{"formula": "gas-phase ion-pair formation e⁻ + MnCp(CO)(SMe2) → MnCp(SMe2)⁻ (as loosely held pieces) + CO⁺ + e⁻", "xc": "B2GP-PLYP-D3(BJ)//ωB97X-D3(BJ)", "remark": "not checked against measurements; spin-contaminated", "thermodynamic threshold energy at 0 K [eV]": 14.17}
{"formula": "cassiterite (SnO2)", "case": "As_O defect, q = +3, As relaxed into a vacancy–As_i-like complex, phonon–electron scattering omitted, n_def = 1 × 10^20 cm^-3, directional avg.", "xc": "HSE06 (partly with r2SCAN force constants) + T-matrix and Boltzmann transport", "remark": "the same calculation in r2SCAN missed its lab check on dopants that give free carriers", "lattice thermal conductivity κ_L at 300 K in the mass-only approximation for defect scattering [W m-1 K-1]": 43.1}
{"formula": "ZrC", "sg": "Fm-3m", "case": "Mn diffusion by exchange with a vacancy, C sublattice, paired with V_C, rich limits at the elemental references or the onset of spontaneous vacancy formation, other compounds not considered", "xc": "RPBE on r2SCAN geometries", "remark": "the same calculation in r2SCAN missed its lab check; a lower path may be missing; diffusion in real samples may be far faster", "Q with thermal equilibrium vacancies (Zr-rich limit) [eV]": 1.64, "Q with thermal equilibrium vacancies (C-rich limit) [eV]": 2.52}
{"formula": "sapphire (Al2O3)", "case": "Cl_O-Si_Al associate, +1 charge state, S = 1/2, symmetry close to C1", "xc": "hybrid DFT (HSE06)", "remark": "this charge is never the stable one", "net unpaired spin on all aluminum atoms combined [electrons]": 0.04, "net unpaired spin on all chlorine atoms combined [electrons]": 0.11, "net unpaired spin on all oxygen atoms combined [electrons]": 0.34, "net unpaired spin on all silicon atoms combined [electrons]": 0.52}
{"formula": "decomposition of SiH2I2* to SiH2I* + I* over Ni/Si-terminated NiSi(111) in the presence of coadsorbed PF3 (2.6 nm⁻²)", "case": "periodic surface cell of 1.16 square nanometres", "xc": "harmonic transition-state theory on optB88-vdW//rev-vdW-DF2", "remark": "the same calculation in rev-vdW-DF2 missed its lab check on clean surfaces' barriers; it may split as it lands; the layer rearranges into a higher form than its reference, and a lower one may exist", "lg(k_fwd/s⁻¹) at 200 °C": 7.7, "lg(k_fwd/s⁻¹) at 300 °C": 8.6, "lg(k_fwd/s⁻¹) at 400 °C": 9.3}
{"formula": "bare NiAl(110)", "case": "ordered monolayer of the thiol C12H26S (R-SH → RS* + ½ H2, R = dodecyl)", "xc": "r2SCAN+rVV10 on rev-vdW-DF2 geometries", "remark": "this kind of calculation missed its lab check", "preferred areal density based on per-molecule energy (3.46 versus 4.33) [molecules/nm²]": 3.46}
{"formula": "V2N", "sg": "P-31m", "case": "Re interstitial migration", "xc": "optB86b-vdW on r2SCAN geometries", "remark": "not checked against measurements", "in-plane migration barrier, (001) plane [eV]": 1.61, "upper-bound activation energy for migration in three dimensions [eV]": 2.26, "dissolution energy of Re at the rate-limiting saddle point (reference: bulk rhenium) [eV]": 7.50}
{"formula": "GaN with SiO2 films on its polar faces", "case": "Si atom (bonded to 3 O at 1.60 to 1.72 Å and 1 N at 1.73 Å; 1.5 Å from the defect's centre; 1.0 Å into the amorphous SiO2 from the interface at the N face (000-1) of GaN) at an O vacancy (charge +2; 1.7 Å into the amorphous SiO2 from the interface at the N face (000-1) of GaN) in a stack", "xc": "HSE06 ΔSCF", "remark": "atoms' shifts narrowly missed their lab check; one small model of the interface; atoms move off their sites; the frozen core made Si's shifts 12% too large in test molecules", "Si 2p binding energy shift with respect to the same atom without the defect [eV]": 2.21}
{"formula": "the reactant complex of the gas-phase protolysis Nb((CH3)3CN)(N(CH3)2)3 + CH3CH(CH3)OH → Nb(CH3CH(CH3)O)((CH3)3CN)(N(CH3)2)2 + HN(CH3)2", "case": "singlet", "xc": "PBE0-D3(BJ)//ωB97X-D3(BJ)", "remark": "not checked against measurements", "enthalpy relative to the separated reactants at 298 K [kJ/mol]": -33.7}
{"formula": "beta-Si3N4", "sg": "P63/m", "case": "Al on Si's site next to Si on N's site, charge +1, spin 1/2, on the N site with 3 Si at a mean 1.73 Å, about C1 symmetry, nucleus: Si with 3 N at 1.71 to 1.73 Å and 1 Si at 2.21 Å, 2.21 Å from the atom with the most spin", "xc": "PBEsol on HSE06 geometries", "remark": "this charge is never the stable one; the isotropic part lacks core polarization", "isotropic ²⁹Si hyperfine parameter A_iso [MHz]": -20.6, "b(²⁹Si) (A∥ = a + 2b) [MHz]": -4.08}
{"formula": "first transition state in the aqueous cleavage of the Ge-O bond of Ge(OH)3-OSiH3 (a cluster model of SiGe's oxide) by acid hydrolysis with H3O⁺", "case": "4 further explicit waters, etchant at 1 mol/L, associative path; at this point: Ge-O forms", "xc": "B3LYP-D4/C-PCM", "d(Ge–O) for the bond to the leaving group [Å]": 1.789, "magnitude of the imaginary frequency ν‡ [cm⁻¹]": 71, "interatomic distance r(Ge-O) for the developing bond [Å]": 2.740, "angle θ between the incipient bond and the bond to the leaving group (LG) [°]": 174}
{"formula": "MgZnO2 (Pmc21) with W on 6.25% of the Mg sites (1.3×10²¹ cm⁻³)", "case": "ordered alloy, periodic array of neutral dopants, at the undoped r2SCAN lattice, site symmetry m, no spin-orbit coupling", "xc": "HSE06 on r2SCAN geometries", "remark": "not checked against measurements; another form is close in energy, and other methods may prefer it", "computed minority-spin in-gap impurity band centroid above the valence band edge [eV]": 3.36, "computed lower edge of the spin-down (minority) in-gap impurity band relative to E_V [eV]": 3.01, "computed in-gap IB maximum, E_max − E_v (minority spin) [eV]": 3.44, "degree of filling of the minority-spin dopant band in the forbidden gap [%]": 100, "fraction of the minority-spin in-gap impurity band localized on W [%]": 27, "weight of the minority-spin in-gap impurity band on the neighbors of W [%]": 16}
{"formula": "amorphous In-Ga oxide (In:Ga = 2:1)", "case": "In atom (bonded to 6 O; 3.80 Å from the defect) at an O vacancy holding one H (charge +1; as H on metal; the missing O was bonded to 2 In and 2 Ga; nearest metals In at 1.9 Å, Ga at 2.0 Å, In at 2.1 Å, Ga at 2.9 Å and Ga at 3.6 Å)", "xc": "LAK on r2SCAN geometries", "remark": "such values missed their lab check, which had only other elements; a learned potential made the glass; includes a lasting rearrangement of the glass", "quadrupole coupling constant C_Q of ¹¹⁵In [MHz]": 213}
{"formula": "amorphous 1:2:1 indium-gallium-zinc oxide", "case": "Zn atom (bonded to 5 O at 1.96 to 2.33 Å), quenched structure 6, no defects", "xc": "LAK on r2SCAN geometries", "remark": "such values missed their lab check; a learned potential made the glass", "⁶⁷Zn quadrupole coupling constant (C_Q) [MHz]": 9.9}
{"formula": "wurtzite ZnO", "sg": "P63mc", "case": "Te on O's site, net spin 0 μB at charge +6 and 1 μB at charge +5", "xc": "DFT (r2SCAN)", "remark": "the same atoms are lower as another defect; it has rearranged away from the named sites; one charge is never the lowest (negative U); an unsure charge correction; this method missed its lab check", "(+6/+5) defect level above the top of the valence band [eV]": 0.13, "(+6/+5) defect level below the bottom of the conduction band [eV]": 1.13}
{"formula": "Co(0001) surface under thermal ALD of Co with Co2(CO)8, O2 and CH3OH supplied in turn", "case": "doses: 10 Pa for 2 s then 100 Pa for 10 s then 100 Pa for 10 s, with 5 s purges", "xc": "a mean-field microkinetic model on rev-vdW-DF2 (worse than guessing on published processes)", "remark": "this model missed its lab check; may miss an oxide, with no Hubbard U; the model has no sink for the precursor's carbon, so any that stays limits growth; no sign that the precursor is stable; saturation is unsure, as dense layers rebuild the surface; rests on which adsorbates are assumed to crowd each other; the film may be impure", "T_max of the ALD window (temperature scan from 50 to 400 °C) [°C]": 50}
{"formula": "bare tetragonal SrTiO3(001), SrO-ended", "case": "ordered monolayer of C6H6O (R-OH → RO* + H*, R = phenyl, H* on a surface anion), 2-molecule cell, 2.2 molecules/nm²", "xc": "rev-vdW-DF2", "remark": "this kind of calculation missed its lab check", "monolayer thickness (top atom of the uncoated surface to top atom of the molecules, excluding H) [Å]": 3.8}
{"formula": "GB diffusion of W in the Σ5 (210)[001] symmetric tilt GB of fcc Ir", "xc": "DFT (r2SCAN)", "remark": "this method missed its lab check", "W_Ir–V_Ir pair migration barrier along [001] [eV]": 1.70, "W_Ir–V_Ir pair migration barrier along [1-20] [eV]": 1.89, "tungsten interstitial or interstitialcy migration barrier in the [001] direction [eV]": 1.65, "tungsten interstitial or interstitialcy migration barrier in the [1-20] direction [eV]": 2.01}
{"formula": "Si2N2O", "sg": "Cmc21", "case": "O on N's site, net spin 1 μB at charge -2 and 0 μB at charge -3", "xc": "DD-r2SCAN", "remark": "one charge is never the lowest (negative U); such values missed their lab check", "vertical photoionisation energy for electron release from charge state -3 [eV]": 2.92, "vertical photoluminescence energy for hole capture at charge -3 [eV]": 5.13}
{"formula": "(110)-oriented RuO2 with a clean surface", "case": "etch step *OH + *OH → *O + H2O(g) (H2O forming from OH and a neighbouring OH; once the site has reacted with 2 HF), in-plane supercell area: 1.18 nm2", "xc": "r2SCAN+rVV10", "remark": "r2SCAN+rVV10's magnetism here may be an artefact", "r(O-H) at the TS, bond formed [Å]": 1.30, "oxygen-hydrogen distance in the transition-state geometry, for the bond that breaks [Å]": 1.20, "O-Ru interatomic distance at the saddle point, shorter of two bonds the reaction breaks [Å]": 2.06, "r‡(O-Ru), longer of two cleaved bonds [Å]": 3.05, "lower bound for the TS imaginary mode (magnitude) [cm⁻¹]": 1443}
{"formula": "SiH3Cl on the Si-terminated RhSi(011) surface (MnP type, axes b < a < c) with a precoverage of 8.8 Cl per nm²", "case": "periodic surface cell of 1.58 square nanometres", "xc": "rev-vdW-DF2", "q_Bader(ads) [e]": 0.00, "ΔWF on adsorption [eV]": 0.18, "highest-frequency harmonic mode of the adsorbate [cm⁻¹]": 2194}
{"formula": "α-cristobalite SiO2(101) surface with 4.9 single silanol groups per nm²", "case": "band of the scissor of OH2 bonded to Y (one mode per cell) at the reacting site before the step Y-O-H* + HfCl4 → Y-O-HfCl3* + HCl (earlier: YCp3 binds at O-H and loses Cp as CpH, then H2O replaces the grafted group's Cp with OH, releasing CpH (twice)), slab model with a cell area of 1.6 nm²", "xc": "rev-vdW-DF2", "remark": "such values missed their lab check in r2SCAN+rVV10; one OH had gained or lost an atom beforehand, which the equation doesn't show", "vibrational frequency in the harmonic approximation [cm⁻¹]": 1536}
{"formula": "amorphous ternary oxide containing indium and gallium in a mole ratio of 1 to 2", "case": "O atom (of a hydroxyl; neighbours Ga at 2.01 Å (which has 5 O), In at 2.20 Å (6 O); H at 0.973 Å; 0.97 Å from the defect) at interstitial H (charge -1; as a hydroxyl; nearest metals Ga at 2.4 Å, Ga at 2.6 Å, In at 2.7 Å, Ga at 2.9 Å and In at 2.9 Å)", "xc": "LAK ΔSCF on r2SCAN geometries", "remark": "a learned potential made the glass; metals trap two of the electrons, and in HSE06 such forms are almost never as stable as charge +1; includes a lasting rearrangement of the glass; without the cell's charged background, about 0.2 eV higher per unit of positive charge", "core-electron binding energy shift ΔCEBE of O 1s from the O mean in the defect-free film [eV]": 1.16}
{"formula": "amorphous In-Ga oxide (In:Ga = 1:5)", "case": "In atom (bonded to 6 O at 2.08 to 2.23 Å), defect-free, quenched sample 4", "xc": "LAK on r2SCAN geometries", "remark": "such values missed their lab check, which had only other elements; a learned potential made the glass", "quadrupole coupling constant C_Q of ¹¹⁵In [MHz]": 154}